Computed values

compound & space group & case & method & remark & result \\
\hline
Ga1 P1 & - & Cu$_\text{Ga}$, charge 0, spin 1, about C3v symmetry & r2SCAN on HSE06 geometries & sensitive to the k-mesh & total spin population on the Cu atoms 0.37 electrons; total spin population on the Ga atoms 0.18 electrons; total spin population on the P atoms 1.45 electrons \\
Ge & - & Cu$_\text{Ge}$, at the measured lattice, charge -2, spin 1/2, about Cs symmetry & HSE06 & probably depends on the cell's size; sensitive to the k-mesh & total spin population on the Cu atoms 0.17 electrons; total spin population on the Ge atoms 0.83 electrons \\
α-quartz SiO2 & P3221 & Ge on Si's site next to interstitial Cu, charge 0, spin 1/2, about C1 symmetry & HSE06 & this charge is never the stable one & total spin population on the Cu atoms 0.30 electrons; total spin population on the Ge atoms 0.26 electrons; total spin population on the O atoms 0.43 electrons; total spin population on the Si atoms 0.01 electrons \\
m-HfO$_{2}$ & - & Sc$_\text{Hf}$–Cu$_\text{i}$, charge -1, spin 1/2, about C1 symmetry & r2SCAN on HSE06 geometries & this charge is never the stable one & total spin population on the Cu atoms 0.26 electrons; total spin population on the Hf atoms 0.37 electrons; total spin population on the O atoms 0.36 electrons; total spin population on the Sc atoms 0.01 electrons \\